DFT results

At the DFT (r2SCAN) level, orthorhombic Ir5 Nb3 (Cmmm) shows an E<sub>form</sub> of -0.58 eV atom⁻¹.
At the DFT (r2SCAN) level, a hexagonal Ag1 Er1 Pb1(11-21) slab (P-62m) shows a DFT-r2SCAN OH adsorption energy of -2.67 eV.
At the r²SCAN+rVV10 level, trigonal K6 O1 Te2 (P-3m1) shows an elongation of the Wulff shape of 1, an equilibrium morphology flatness of 1.39, an area fraction of the dominant facet family in the Wulff shape of 29 %, a Wulff-averaged surface energy of 0.35 J/m^2, an E<sub>f</sub> of a 5 nm nanoparticle of -1.152 eV atom⁻¹ and a sphericity of the Wulff shape of 0.943.
According to DFT (r2SCAN), a tetragonal Ho1 In7 Pd2(116) slab (I4/mmm) (remark: on (116), S next to Ho, H to Ho and In) has a DFT-r2SCAN reaction barrier for H<sub>2</sub>S dissociation from the adsorbed molecular precursor of 0.37 eV and a transition-state energy E<sub>TS</sub> for dissociative adsorption of H<sub>2</sub>S (r²SCAN) of -0.236 eV.